| Formula | Case | Theory | Remark | Result |
|---|---|---|---|---|
| O vacancy with added F near the amorphous HfO$_2$/amorphous InGaZn$_4$O$_7$ interface | 0.2 Å into the a-HfO$_2$ from interface 1 | HISS | one site in one model; the defect moves or rebonds away from this site; a lower structure may be missing; not checked against measurements | ΔE$_{pass}$ relative to F$_2$ molecules, E$_F$ at mid-gap of a-InGaZn$_4$O$_7$ (negative = exothermic) -1.37 eV; energy change on passivation from HF, evolving 1/2 H$_2$, with the Fermi level at midgap of amorphous InGaZn$_4$O$_7$ (exothermic < 0) 1.67 eV |
| O vacancy with added F near the amorphous HfO$_2$/amorphous InGaZnO$_4$ interface | 6.3 Å into the a-InGaZnO$_4$ from interface 1 | r²SCAN | one site in one model; a nearby site is lower; a lower state of another sort isn't counted; a lower structure may be missing; not checked against measurements | ΔE$_{pass}$ relative to F$_2$ molecules, E$_F$ at mid-gap of a-InGaZnO$_4$ (negative = exothermic) -3.71 eV; energy change on passivation from HF, evolving 1/2 H$_2$, with the Fermi level at midgap of amorphous InGaZnO$_4$ (exothermic < 0) -0.89 eV |
| extra F atom at the dangling bond of a C atom bound to three Si atoms near the interface of SiO$_2$ on the (0001) and (000-1) faces of 4H-SiC | 0.9 Å from the SiO$_2$/4H-SiC(000-1) C-face interface (interface 2), on the 4H-SiC side | HISS | one site in one model; the site was built around H, so may be tight; a lower structure may be missing; not checked against measurements | energy change on passivation with the atomic chemical potential set by F$_2$ molecules and the Fermi level at the center of the 4H-SiC bandgap (negative if energy is released) -2.91 eV; passivation reaction energy (negative if exothermic) from HF, releasing 1/2 H2 (Fermi level at mid-gap of 4H-SiC) 0.13 eV |
| an O vacancy with added F near the interface of amorphous Al2O3 on amorphous In3GaZn2O8 | 5.2 Å into the amorphous Al2O3 from interface 1 | r²SCAN | one site in one model; a nearby site is lower; a lower state of another sort isn't counted; a lower structure may be missing; not checked against measurements | ΔE$_{pass}$ relative to F$_2$ molecules, E$_F$ at mid-gap of a-In$_3$GaZn$_2$O$_8$ (negative = exothermic) -4.23 eV; energy change on passivation from HF, evolving 1/2 H$_2$, with the Fermi level at midgap of amorphous In$_3$GaZn$_2$O$_8$ (exothermic < 0) -1.41 eV |
| nitrogen on oxygen's site with extra fluorine near the interface of amorphous SiO$_2$ on amorphous InGaZnO$_4$, model 2 | 6.4 Å into the a-InGaZnO$_4$ from interface 1 | HISS | one site in one model; includes a wider rearrangement of the stack; an unsure charge correction; not checked against measurements | ΔE$_{pass}$ relative to F$_2$ molecules, E$_F$ at mid-gap of a-InGaZnO$_4$ (negative = exothermic) -1.58 eV; energy change on passivation from HF, evolving 1/2 H$_2$, with the Fermi level at midgap of amorphous InGaZnO$_4$ (exothermic < 0) 1.46 eV |
| Sn_Ga + F near the interface of amorphous Al$_2$O$_3$ on amorphous InGaZnO$_4$ | 2.5 Å into the a-InGaZnO$_4$ from interface 1 | r²SCAN | one site in one model; includes a wider rearrangement of the stack; not checked against measurements | ΔE$_{pass}$ relative to F$_2$ molecules, E$_F$ at mid-gap of a-InGaZnO$_4$ (negative = exothermic) -2.49 eV; energy change on passivation from HF, evolving 1/2 H$_2$, with the Fermi level at midgap of amorphous InGaZnO$_4$ (exothermic < 0) 0.32 eV |
| O vacancy with added F near the amorphous HfO$_2$/amorphous In$_3$GaZn$_2$O$_8$ interface | 0.5 Å into the a-In$_3$GaZn$_2$O$_8$ from interface 2 | r²SCAN | one site in one model; the defect moves or rebonds away from this site; a lower structure may be missing; not checked against measurements | ΔE$_{pass}$ relative to F$_2$ molecules, E$_F$ at mid-gap of a-In$_3$GaZn$_2$O$_8$ (negative = exothermic) -2.90 eV; energy change on passivation from HF, evolving 1/2 H$_2$, with the Fermi level at midgap of amorphous In$_3$GaZn$_2$O$_8$ (exothermic < 0) -0.08 eV |
| O vacancy with added F near the amorphous Al$_2$O$_3$/amorphous InGaZn$_4$O$_7$ interface | 0.2 Å into the a-InGaZn$_4$O$_7$ from interface 2 | r²SCAN | one site in one model; a lower structure may be missing; includes a wider rearrangement of the stack; not checked against measurements | ΔE$_{pass}$ relative to F$_2$ molecules, E$_F$ at mid-gap of a-InGaZn$_4$O$_7$ (negative = exothermic) -4.48 eV; energy change on passivation from HF, evolving 1/2 H$_2$, with the Fermi level at midgap of amorphous InGaZn$_4$O$_7$ (exothermic < 0) -1.66 eV |
| an O vacancy with added F near the interface of amorphous HfO2 on amorphous InGa3Zn2O8 | 0.1 Å into the amorphous HfO2 from interface 2 | HISS | one site in one model; the defect moves or rebonds away from this site; a lower structure may be missing; not checked against measurements | ΔE$_{pass}$ relative to F$_2$ molecules, E$_F$ at mid-gap of a-InGa$_3$Zn$_2$O$_8$ (negative = exothermic) -2.23 eV; energy change on passivation from HF, evolving 1/2 H$_2$, with the Fermi level at midgap of amorphous InGa$_3$Zn$_2$O$_8$ (exothermic < 0) 0.81 eV |
| O-deficient site (V_O) with 2 F added, close to the a-HfO$_2$/a-In$_2$O$_3$ interface | 1.0 Å into the a-HfO$_2$ from interface 1 | HSE | one site in one model; a lower structure may be missing; not checked against measurements | ΔE$_{pass}$ relative to F$_2$ molecules, E$_F$ at mid-gap of a-In$_2$O$_3$ (negative = exothermic) -5.07 eV; passivation energy by reaction with 2 HF molecules and release of H$_2$, negative if exothermic, Fermi level at midgap of amorphous In$_2$O$_3$ 0.74 eV |
| a Si dangling bond (backed by two Si and one O) with added F near the interface of La-doped HfO2/SiO2 on Si(001) | 0.4 Å into the Si from interface 4, the lower (001) face of Si against SiO2 | HSE | one site in one model; the site was built around H, so may be tight; a lower structure may be missing; not checked against measurements | passivation reaction energy referenced to molecular F$_2$ (E$_F$ at Si mid-gap, negative = exothermic) -5.42 eV; E(products) − E(reactants) for passivation by HF yielding 1/2 H$_2$, with ε$_F$ at silicon midgap -2.51 eV |
| O vacancy with one extra F atom near the interface between (001)-oriented bixbyite In$_2$O$_3$ and an amorphous Al$_2$O$_3$ overlayer | 0.1 Å into the a-Al$_2$O$_3$ from interface 1 | HISS | one site in one model; a nearby site is lower; a lower state of another sort isn't counted; a lower structure may be missing; not checked against measurements | reaction energy ΔE for passivation with a reservoir of F$_2$ molecules and the Fermi level in the middle of the bixbyite In$_2$O$_3$ band gap (exothermic if ΔE < 0) -3.59 eV; passivation reaction energy (negative if exothermic) from HF, releasing 1/2 H2 (Fermi level at mid-gap of bixbyite In2O3) -0.55 eV |